Calculated properties

* LiAgTa2O6 (space group R3): MACE-MPA-0 (machine-learned potential) (remark: without LO-TO splitting) top zone-centre optical mode 890 cm-1
* BiSbSe3, freestanding sheet: PBE (remark: without LO-TO splitting) top zone-centre optical mode 195 cm-1
* TaN (space group P63/mmc): PET-OMAD-S (machine-learned potential) (remark: without LO-TO splitting) top zone-centre optical mode 663 cm-1
* 9R Li: MEAM (force field) (remark: without LO-TO splitting) top zone-centre optical mode 227 cm-1
* WSi2O6 (space group C222): PET-OMat-S (machine-learned potential) (remark: without LO-TO splitting) top zone-centre optical mode 1043 cm-1
* ScCu2GaO4 (space group P-3m1), on the lattice of ScCu2InO4: PBE (remark: without LO-TO splitting) top zone-centre optical mode 643 cm-1
* MgSc2GeO6 (space group P21/c): rigid-ion Morse (force field) (remark: without LO-TO splitting) top zone-centre optical mode 843 cm-1
* ZrPtSe4 (space group P2/m): PBE+D3(BJ) (remark: without LO-TO splitting) top zone-centre optical mode 240 cm-1
* Pd5Pb3 (space group Pbam): PET-OMat-S (machine-learned potential) (remark: without LO-TO splitting) top zone-centre optical mode 167 cm-1
* TaWO4 (space group Cmmm): PET-MAD-S 1.6 (machine-learned potential) (remark: without LO-TO splitting) top zone-centre optical mode 737 cm-1
* NaCl-type LaSe: PBEsol (remark: without LO-TO splitting) top zone-centre optical mode 188 cm-1
* HfZr (space group Pm-3m): PET-OMat-S (machine-learned potential) (remark: without LO-TO splitting) top zone-centre optical mode 149 cm-1